Calculated properties

CsCrVCl6 [No. 149], neutral Cl vacancy defect, supercell of 27 atoms
functional: DFT (PBEsol)
net spin moment of the cell: 19 μB
largest spin moment on one atom: 3.398 μB

Sn5Ge4Si3 [No. 156], Bi at the Si position (next to 3 Ge and 1 Sn), 1/9 substitution
functional: vdW-DF2
remark: doubtful
net spin moment of the cell: 0.335 μB
largest spin moment on one atom: 0.032 μB

KGeCl3 [P-1], neutral Cl vacancy (2-fold site), 30-atom cell
functional: r2SCAN+D3(BJ)-ATM
net spin moment of the cell: 1 μB
largest spin moment on one atom: 0.305 μB

B4 magnesium selenide, Sn at the Se position, 1/24 substitution
functional: DFT (r2SCAN)
net spin moment of the cell: 2 μB
largest spin moment on one atom: 0.584 μB

SiN2 [Pa-3], Au substituting for Si, 1 in 8
functional: BLYP
net spin moment of the cell: 1 μB
largest spin moment on one atom: 0.343 μB

MnZnF4 [No. 30], neutral F vacancy defect (next to 1 Mn and 2 Zn), supercell of 24 atoms
functional: DFT (LDA)
remark: not the ground state
net spin moment of the cell: 19.05 μB
largest spin moment on one atom: 4.850 μB

SrCu2B2O6 [No. 140], Ge at the B position, 1/8 substitution
functional: hybrid DFT (HSE06)
remark: not the ground state; doubtful: two programs disagree under PBEsol
net spin moment of the cell: 9 μB

Lu2MnSe4 [No. 141], Hf at the Lu position, 1/8 substitution
functional: DFT (r2SCAN)
remark: doubtful: the moment doesn't fit the electron count, so bands are partly filled on this k-mesh
net spin moment of the cell: 20.56 μB
largest spin moment on one atom: 4.377 μB

Na4NpO5 [No. 87], neutral antisite Np on the Na sublattice, supercell of 30 atoms
functional: hybrid DFT (HSE06)
net spin moment of the cell: 9 μB

tetragonal silicon disulfide, Ga at the Si position, 1/8 substitution
functional: DFT (PBEsol)
remark: doubtful: the moment doesn't fit the electron count, so bands are partly filled on this k-mesh
net spin moment of the cell: 0.630 μB
largest spin moment on one atom: 0.047 μB

LiSrBO3 [No. 14], Ge at the B position, 1/4 substitution
functional: vdW-DF-cx
net spin moment of the cell: 1 μB
largest spin moment on one atom: 0.427 μB

Lu2AlNbO7 [No. 8], neutral native Nb interstitial, supercell of 33 atoms
functional: DFT (PBEsol)
net spin moment of the cell: 1 μB
largest spin moment on one atom: 0.187 μB

gallium(II) sulfide (GaS) [No. 166], vanadium at the S position, doped with 12.5% vanadium
functional: rVV10
net spin moment of the cell: 1 μB
largest spin moment on one atom: 1.119 μB

HgCoC4N4S4 [No. 82], B at the C position, doped with 12.5% boron
functional: TASK
net spin moment of the cell: 6.987 μB
largest spin moment on one atom: 2.890 μB

magnesium boron nitride (Mg3BN3) [No. 123], Si at the N position (6-fold site), 1/24 substitution
functional: DFT (PBEsol)
remark: doubtful: the moment doesn't fit the electron count, so bands are partly filled on this k-mesh
net spin moment of the cell: 1.222 μB
largest spin moment on one atom: 0.327 μB

NaBa3TaO6 [No. 167], Ge at the Ta position, 1/4 substitution
functional: DFT (PBEsol)
net spin moment of the cell: 1 μB
largest spin moment on one atom: 0.114 μB

hafnia (HfO2) [No. 137], vanadium at the Hf position, doped with 25% vanadium
functional: DFT (PBEsol)
net spin moment of the cell: 1 μB
largest spin moment on one atom: 0.773 μB

Ba2Ag2Se3 [No. 2], Ni at the Ag position (site 2 of 2), 1/8 substitution
functional: DFT (r2SCAN)
net spin moment of the cell: 1 μB
largest spin moment on one atom: 0.946 μB

zinc-blende beryllium oxide, Cl at the O position, 1/27 substitution
functional: hybrid DFT (HSE06)
remark: doubtful
net spin moment of the cell: 0.000 μB
largest spin moment on one atom: 0.000 μB

HgCoC4N4Se4 [No. 1], O at the N position, 1/8 substitution
functional: r2SCAN+rVV10
net spin moment of the cell: 5 μB
largest spin moment on one atom: 2.467 μB

K2MgCl2I2 [No. 139], neutral K vacancy defect, supercell of 35 atoms
functional: DFT (LDA)
remark: doubtful: the moment doesn't fit the electron count, so bands are partly filled on this k-mesh
net spin moment of the cell: 0.838 μB
largest spin moment on one atom: 0.123 μB

RbScTl2Cl6 [No. 146], Ni at the Tl position (site 1 of 2), 1/6 substitution
functional: BEEF-vdW
net spin moment of the cell: 1 μB
largest spin moment on one atom: 0.926 μB

Ca2MgO3 [No. 164], Ga at the Mg position, 1/4 substitution
functional: DFT (PBEsol)
remark: doubtful
net spin moment of the cell: 0.125 μB
largest spin moment on one atom: 0.037 μB

In7GaP2As6 [No. 25], neutral As vacancy defect (site 3 of 4), supercell of 32 atoms
functional: DFT (PBEsol)
remark: doubtful
net spin moment of the cell: 0.481 μB
largest spin moment on one atom: 0.048 μB

VS2N3Br2 [P-1], neutral Br vacancy (1-fold site), 32-atom cell
functional: HSE06+D3(BJ)
net spin moment of the cell: 1 μB
largest spin moment on one atom: 1.075 μB

Cd5B3O9Cl [No. 8], neutral B vacancy defect (site 2 of 2), supercell of 36 atoms
functional: DFT (r2SCAN)
net spin moment of the cell: 1 μB
largest spin moment on one atom: 0.384 μB

AgCu2Cl4 [No. 111], neutral Ag vacancy defect, supercell of 28 atoms
functional: HSEsol
net spin moment of the cell: 5 μB
largest spin moment on one atom: 0.449 μB

H2InAsO5 [P-1], Sn substituting for As, 1 in 4
functional: DFT (r2SCAN)
net spin moment of the cell: 1 μB
largest spin moment on one atom: 0.653 μB

rubidium hexaiodopalladate (Rb2PdI6) [No. 87], neutral I vacancy defect (5-fold site), supercell of 36 atoms
functional: DFT (PBEsol)
net spin moment of the cell: 1 μB
largest spin moment on one atom: 0.300 μB

zinc tin antimonide (ZnSnSb2) [No. 122], Nb at the Sn position, 1/8 substitution
functional: HISS
net spin moment of the cell: 1 μB
largest spin moment on one atom: 0.869 μB

KSnFBr2 [No. 11], neutral native F interstitial, supercell of 30 atoms
functional: DFT (r2SCAN)
net spin moment of the cell: 1 μB
largest spin moment on one atom: 0.129 μB

InAl4P4Sb [No. 160], neutral P vacancy defect (site 1 of 4), supercell of 40 atoms
functional: DFT (PBEsol)
remark: doubtful
net spin moment of the cell: 0.333 μB
largest spin moment on one atom: 0.039 μB